At the WC level, cubic Ag5La [F-43m] shows a density of states within about 0.2 eV of the Fermi level of 0.569 states/eV per atom. According to r2SCAN meta-GGA, Ta2NbIr [Fm-3m] has a density of states within about 0.2 eV of the Fermi level of 0.347 states/eV per atom and a mean Fermi velocity of 3.707 10⁵ m/s. According to HSE06 hybrid DFT, tetragonal Ca2LiNRh [P4/mmm] has a density of states within about 0.2 eV of the Fermi level of 0.390 states/eV per atom, a shear modulus (Hill average) of 38.73 GPa, a Young's modulus (Hill average) of 97.46 GPa, an elastic constant C11 of 109.9 GPa, an elastic constant C12 of 10.86 GPa and an elastic constant C13 of 41.41 GPa. According to DFT-LDA, rhombohedral Au2Ba3P3Pt [R32] has a density of states within about 0.2 eV of the Fermi level of 0.180 states/eV per atom. At the DFT (PBEsol) level, tetragonal CuRh3 [P4/mmm] shows a density of states within about 0.2 eV of the Fermi level of 1.009 states/eV per atom, a shear modulus (Hill average) of 127.2 GPa, a Young's modulus (Hill average) of 326.6 GPa, an elastic constant C11 of 448.5 GPa, an elastic constant C12 of 133.4 GPa and an elastic constant C13 of 198.6 GPa. According to HISS, orthorhombic RhTa [Pmma] (using the MoRh cell parameters) has a density of states within about 0.2 eV of the Fermi level of 0.466 states/eV per atom and a mean Fermi velocity of 6.578 10⁵ m/s. According to PBEsol+SOC, hexagonal FeGa2Si [P6_3/mmc] (using the FeAl2Si cell parameters) has a density of states within about 0.2 eV of the Fermi level of 0.385 states/eV per atom. At the LDA (VWN) level, AlLa2 [P4/mmm] shows a density of states within about 0.2 eV of the Fermi level of 1.096 states/eV per atom. According to DFT (PBEsol), orthorhombic AlCu2Pt [Pmm2] has a density of states within about 0.2 eV of the Fermi level of 0.335 states/eV per atom, a mean Fermi velocity of 7.104 10⁵ m/s, a shear modulus (Hill average) of 63.76 GPa, a Young's modulus (Hill average) of 171.0 GPa, a Drude plasma energy (mean over directions) of 6.452 eV and a resistivity times mean free path, ρλ (mean over directions) of 9.758 10⁻¹⁶ Ω m². At the r2SCAN meta-GGA level, MoNi2 [Cmcm] shows a density of states within about 0.2 eV of the Fermi level of 0.527 states/eV per atom, a Drude plasma energy (mean over directions) of 3.693 eV and a resistivity times mean free path, ρλ (mean over directions) of 13.35 10⁻¹⁶ Ω m². According to optB88-vdW, tetragonal Al3MnRh2 [P4/mmm] (ε_biax = +1.5% in the (001) plane) has a density of states within about 0.2 eV of the Fermi level of 0.406 states/eV per atom, a spin polarisation near the Fermi level of -7.50 % and a largest spin moment on one atom of 2.206 μB. According to AM05, orthorhombic CuSn2 [Pnnm] (using the AuSn2 cell parameters) has a density of states within about 0.2 eV of the Fermi level of 0.461 states/eV per atom. At the r²SCAN+SOC level, HfZrSi [Ima2] shows a density of states within about 0.2 eV of the Fermi level of 0.403 states/eV per atom. At the r²SCAN+SOC level, orthorhombic Co2PbSn3 [Fmm2] (8 GPa) shows a density of states within about 0.2 eV of the Fermi level of 0.444 states/eV per atom. At the DFT (PBEsol) level, tetragonal GeZr2 [P4/nmm] shows a density of states within about 0.2 eV of the Fermi level of 0.609 states/eV per atom, a shear modulus (Hill average) of 61.71 GPa, a Young's modulus (Hill average) of 159.0 GPa, an elastic constant C11 of 167.2 GPa, an elastic constant C12 of 119.9 GPa and an elastic constant C13 of 69.98 GPa. At the r2SCAN meta-GGA level, FeCo2Pt [P4/mmm] shows a density of states within about 0.2 eV of the Fermi level of 0.700 states/eV per atom, a mean Fermi velocity of 4.203 10⁵ m/s, a spin polarisation near the Fermi level of -67.32 % and a largest spin moment on one atom of 3.167 μB. According to DFT (PBEsol), tetragonal AgNb8 [I4/mmm] (+1% (001) biaxial strain, out-of-plane dimension fixed) has a density of states within about 0.2 eV of the Fermi level of 0.978 states/eV per atom, an energy relative to the unstrained cell of 4.301 meV/atom and a mean in-plane stress, positive in tension of 3.754 GPa. According to r²SCAN+SOC, rhombohedral Cu3PtTa2 [R-3m] (using the Ta2PtAl3 cell parameters) has a density of states within about 0.2 eV of the Fermi level of 0.916 states/eV per atom. According to r²SCAN+rVV10, ZrWSe4 [P2/m] (on the lattice of ZrTiSe4) has a density of states within about 0.2 eV of the Fermi level of 0.654 states/eV per atom. According to LDA (VWN), tetragonal LiZn3Zr4 [P4/mmm] has a density of states within about 0.2 eV of the Fermi level of 0.660 states/eV per atom. According to HSE06 hybrid DFT, tetragonal AsCu2LaP [I4mm] has a density of states within about 0.2 eV of the Fermi level of 0.267 states/eV per atom. According to DFT-LDA, orthorhombic CHfNTi [Pmn2_1] has a density of states within about 0.2 eV of the Fermi level of 0.299 states/eV per atom. At the DFT-LDA level, stannite-type Cu2MnSe4Sn (+2% (001) biaxial strain, out-of-plane dimension fixed) shows a density of states within about 0.2 eV of the Fermi level of 0.119 states/eV per atom, a spin polarisation near the Fermi level of 24.25 % and a largest spin moment on one atom of 4.616 μB. At the r²SCAN+rVV10 level, beta-Br3Ti (remark: doubtful: the k-mesh, or the interpolation on it, may be too coarse) shows a density of states within about 0.2 eV of the Fermi level of 0.844 states/eV per atom, a spin polarisation near the Fermi level of 60.72 % and a largest spin moment on one atom of 0.138 μB. At the DFT (PBEsol) level, cubic AlIr2Mn [Fm-3m] (using the MnCo2Al cell parameters) shows a density of states within about 0.2 eV of the Fermi level of 0.535 states/eV per atom, a mean Fermi velocity of 2.709 10⁵ m/s, a spin polarisation near the Fermi level of 82.37 % and a largest spin moment on one atom of 3.041 μB. At the DFT-LDA level, TiNbC [R3m] shows a density of states within about 0.2 eV of the Fermi level of 0.756 states/eV per atom and a mean Fermi velocity of 3.231 10⁵ m/s. According to SCAN+rVV10, trigonal Cu4SSeTe2 [P3m1] (ε_biax = +2% in the (10-10) plane) has a density of states within about 0.2 eV of the Fermi level of 0.712 states/eV per atom. According to rVV10, orthorhombic SeSn [Fmm2] (2 GPa) has a density of states within about 0.2 eV of the Fermi level of 0.144 states/eV per atom. According to r2SCAN meta-GGA, cubic BLaRh3 [Pm-3m] has a density of states within about 0.2 eV of the Fermi level of 0.698 states/eV per atom. At the optB86b-vdW level, PdPt7Ge2 [Cm] (remark: doubtful) shows a density of states within about 0.2 eV of the Fermi level of 0.585 states/eV per atom. At the HSE06 hybrid DFT level, orthorhombic NbRu2Ta3W2 [Pmm2] shows a density of states within about 0.2 eV of the Fermi level of 0.256 states/eV per atom. At the rMS-RPBEl level, hexagonal Be5Hf [P6/mmm] shows a density of states within about 0.2 eV of the Fermi level of 0.249 states/eV per atom.